a free-standing (10-10) film of 6 cation layers cut from wurtzite (P63mc) ZnO, 2×1 cell, with 3 HF taken up on each face per 34 Å² cell | r2SCAN+rVV10 (remark: not checked against measurements) | surface energy (mean of both faces, relative to the crystal and free HF at 0 K): -0.76 J/m² | E − E(bulk P63mc wurtzite + free HF) at 0 K: -131.9 meV per cation | E_ads per HF on the clean slab (negative if exothermic): -1.431 eV
RhSi (011) (space group #62), outer planes as cut: Rh2/Rh2/Si2/Si2 at depths of 0.0/0.3/1.0/2.1 Å, axes: 5.6 × 3.1 × 6.4 Å | RPBE//rev-vdW-DF2 (remark: not checked against measurements) | surface energy (at mid-range chemical potentials): 2.31 J/m²
free-standing (101) slab of tetragonal (P42/nmc) Hf0.5Zr0.5O2 with 5 cation layers, indexed using lattice parameters 3.6, 3.6 and 5.2 Å, alternating planes of hafnium and zirconium, uptake of 1 NH3 per 45 Å² cell on each face | PBEsol on r2SCAN+rVV10 geometries (remark: not checked against measurements; it may have no barrier to the lower form; only metastable) | surface energy (mean of both faces, relative to the crystal and free NH3 at 0 K): 0.76 J/m² | excess energy over the bulk monoclinic (P21/c) polymorph and free NH3 molecules at 0 K: 319.3 meV per cation | E_ads per NH3 on the clean slab (negative if exothermic): -1.298 eV
free-standing (112) slab of tetragonal (P42/nmc) ZrO2 with 8 cation layers, Miller indices referred to a 3.6 × 3.6 × 5.2 Å cell, under +1.5% biaxial strain, clean surfaces | r2SCAN on r2SCAN+rVV10 geometries (remark: not checked against measurements; it may have no barrier to the lower form; only metastable) | surface energy (mean of both faces, relative to the equally strained crystal): 1.69 J/m² | relative energy (unstrained monoclinic P21/c bulk taken as zero): 590.4 meV per cation | absolute vacuum-level difference between the two surfaces: 0.00 eV
c-CeO2(110) (fluorite, Fm-3m, free-standing slab, 9 cation layers), pristine surface | r2SCAN on r2SCAN+rVV10 geometries (remark: not checked against measurements) | surface energy (mean of both faces): 1.22 J/m² | energy relative to the bulk cubic (fluorite, Fm-3m) phase: 352.1 meV per cation | absolute vacuum-level difference between the two surfaces: 0.00 eV
NbAl3 (101) (space group #139), outer planes as cut: Al/Al/Al/Nb at depths of 0.0/0.9/1.8/2.6 Å, axes: 3.8 × 3.8 × 8.6 Å | optB88-vdW//rev-vdW-DF2 (remark: not checked against measurements) | surface energy (at mid-range chemical potentials): 1.80 J/m²
free-standing (100) film of 5 cation layers cut from body-centred tetragonal (P42/mnm) GaN, indexing cell: 5.5 × 5.5 × 3.2 Å, adsorbates: none | LDA on r2SCAN+rVV10 geometries (remark: not checked against measurements) | surface energy (mean of both faces): 1.33 J/m² | total energy with respect to the bulk wurtzite structure (space group P63mc): 413.9 meV per cation | energy of the crystal that it was cut from relative to the bulk wurtzite (P63mc) phase: 124.9 meV per cation | absolute vacuum-level difference between the two surfaces: 0.00 eV
Pd2Si (10-10) (space group #189), outer planes as cut: Pd/Si/Pd/Pd at depths of 0.0/0.4/0.7/1.9 Å | rev-vdW-DF2 (remark: not checked against measurements) | surface energy: 2.00 J/m²
CoSi (110) (space group #198), outer planes as cut: CoSi/Si/Si/CoSi at depths of 0.0/0.6/1.0/1.6 Å | r2SCAN+rVV10//rev-vdW-DF2 (remark: not checked against measurements) | surface energy (at mid-range chemical potentials): 2.73 J/m²
a free-standing (0001) film of 6 cation layers cut from wurtzite (P63mc) AlN, 2×2 cell, with 1 × (N³⁻ added on the positive face and N³⁻ taken off on the negative face) per 33 Å² cell | PBEsol on r2SCAN+rVV10 geometries (remark: not checked against measurements; unsure, as the film's gap is nearly or fully closed in r2SCAN+rVV10) | surface energy (mean of both faces): 3.21 J/m² | total energy with respect to the bulk wurtzite structure (space group P63mc): 557.0 meV per cation | surface charge-pair formation energy E_f with respect to the clean film (per pair, negative when favoured): -1.657 eV | vacuum level difference between the polar faces (positive minus negative): -0.08 eV
free-standing (100) slab of tetragonal (P42/nmc) HfO2 with 8 cation layers, planes indexed in a 3.6 Å × 3.6 Å × 5.2 Å cell, peroxide-type O adatom coverage of 1 per 37 Å² cell on each face | r2SCAN+rVV10 (remark: not checked against measurements; it may have no barrier to the lower form; only metastable) | surface energy (mean of both faces, relative to the crystal and free O2 at 0 K): 1.95 J/m² | excess energy over the bulk monoclinic (P21/c) polymorph and free O2 molecules at 0 K: 686.6 meV per cation | ΔE above the lowest-energy configuration found for the same film: 87 meV per cation | absolute vacuum-level difference between the two surfaces: 0.00 eV
CuAl (310) (space group #12), outer planes as cut: Al/Al/Al/Cu at depths of 0.0/0.1/0.2/0.5 Å, axes: 12.1 × 4.1 × 6.9 Å | r2SCAN+rVV10//rev-vdW-DF2 (remark: not checked against measurements) | surface energy (at mid-range chemical potentials): 1.74 J/m²
free-standing (101)-cut membrane of rutile-structured SnO2 (P42/mnm) comprising 6 cationic layers, +2% equibiaxial strain, adsorbate-free | r2SCAN+rVV10 (remark: not checked against measurements) | surface energy (mean of both faces, relative to the equally strained crystal): 1.96 J/m² | energy relative to the bulk rutile (P42/mnm) phase without strain: 606.1 meV per cation | energy of the equally strained crystal that it was cut from relative to the bulk rutile (P42/mnm) phase without strain: 28.5 meV per cation | absolute vacuum-level difference between the two surfaces: 0.00 eV
TiN (space group #225), (5 -1 1) surface plane, off-axis (100), non-reconstructed, step termination of lowest PBEsol energy at midpoint μ, min. coordination 3 at N, nitrogen surplus of 0.5 atoms/period after accounting for bulk and terraces | r2SCAN+rVV10 on rescaled PBEsol geometries (remark: not checked against measurements) | surface energy (chemical potentials midway between the pure elements' limits): 2.35 J/m²
free-standing (10-10) film of 4 cation layers cut from hexagonal (P-3m1) La2O3, indexing cell: 3.9 × 3.9 × 6.1 Å, adsorbates: none | LDA on r2SCAN+rVV10 geometries (remark: not checked against measurements; it may have no barrier to the lower form; only metastable) | surface energy (mean of both faces): 1.59 J/m² | energy relative to the bulk hexagonal (P-3m1) phase: 592.1 meV per cation | absolute vacuum-level difference between the two surfaces: 0.03 eV
unsupported (100) thin film of brookite-phase TiO2 with 6 cation layers, each surface loses 1 O per 28 Å² cell and gains 2 F per O lost, hkl referred to a 9.2 × 5.4 × 5.1 Å cell | one-shot HSE06 on r2SCAN+rVV10 orbitals and geometries (remark: not checked against measurements) | surface energy (mean of both faces, relative to the crystal and free HF and H2O at 0 K): 0.07 J/m² | reaction energy relative to the bare film per O replaced by 2 F, consuming HF and releasing H2O (negative if favorable): -1.565 eV | ionisation energy change ΔIE from the bare film (bulk band-edge reference, two-face average): 0.70 eV
RuAl (space group #221), (4 4 -1) surface plane, off-axis (110), non-reconstructed, step termination of lowest PBEsol energy at midpoint μ, min. coordination 7 at Al, aluminum surplus of 0.5 atoms/period after accounting for bulk and terraces | RPBE on rescaled PBEsol geometries (remark: not checked against measurements) | surface energy (chemical potentials midway between the pure elements' limits): 2.09 J/m²
Rh (701) (space group #225), non-reconstructed, misoriented from the (100) plane | LDA on rescaled PBEsol geometries (remark: not checked against measurements) | surface energy: 3.18 J/m²
MoSi2 (102) (space group #139), outer planes as cut: Si/Mo/Si/Si at depths of 0.0/0.4/0.9/1.2 Å, axes: 3.2 × 3.2 × 7.9 Å | rev-vdW-DF2 (remark: not checked against measurements) | surface energy: 2.50 J/m²
Al3Ta (space group I4/mmm), (101) surface, outer planes as cut: Ta/Al/Al/Al at depths of 0.0/0.9/1.8/2.6 Å, axes: 3.8 × 3.8 × 8.6 Å | optB88-vdW//rev-vdW-DF2 (remark: not checked against measurements) | surface energy (at mid-range chemical potentials): 3.43 J/m²
freestanding 2-cation-layer (100) slab cleaved from bulk C2/m β-Ga2O3, indexing cell: 12.2 × 3.0 × 5.8 Å, adsorbates: none | PBEsol on r2SCAN+rVV10 geometries (remark: not checked against measurements) | surface energy (mean of both faces): 0.55 J/m² | energy relative to the bulk β (C2/m) phase: 301.8 meV per cation | absolute vacuum-level difference between the two surfaces: 0.00 eV
PtSi (001) (space group #62), outer planes as cut: Si/Si/Pt/Pt at depths of 0.0/1.0/1.7/2.3 Å, axes: 5.7 × 3.6 × 6.0 Å | r2SCAN+rVV10//rev-vdW-DF2 (remark: not checked against measurements) | surface energy (at mid-range chemical potentials): 2.26 J/m²
VSi2 (space group P6222), (10-10) surface, outer planes as cut: V2/Si/Si2/V at depths of 0.0/0.7/1.3/2.0 Å | r2SCAN+rVV10//rev-vdW-DF2 (remark: not checked against measurements) | surface energy (at mid-range chemical potentials): 3.45 J/m²
NiAl (space group #221), (2 2 -1) surface plane, miscut from (110), not reconstructed, second most favorable edge in PBEsol at the middle of the chemical potential range, most undercoordinated atom Ni with 7 neighbors, 0.5 Al atoms per period short of the bulk-plus-terrace count | LDA on rescaled PBEsol geometries (remark: not checked against measurements) | surface energy (chemical potentials midway between the pure elements' limits): 2.44 J/m²